With DFT-LDA, we obtain for VSe [P6_3/mmc, #194] (under biaxial strain of -1.6% in the (0001) plane) (remark: not the ground state) a D(E) averaged from about 0.2 eV below to about 0.2 eV above EF of 1.300 states/eV per atom, an average Fermi velocity of 2.138 10⁵ m/s, a spin polarization near the Fermi level of 40.67 %, a highest spin moment of any atom of 1.633 μB, a strain energy per atom of 1.979 meV/atom and an average in-plane stress (σxx + σyy)/2 (tensile > 0) of 0.134 GPa.
With TM, we obtain for AlV2C MAX phase (-1.5% (11-20) biaxial strain, out-of-plane dimension fixed) a D(E) averaged from about 0.2 eV below to about 0.2 eV above EF of 0.529 states/eV per atom, a strain energy per atom of 7.820 meV/atom and an average in-plane stress (σxx + σyy)/2 (tensile > 0) of -7.614 GPa.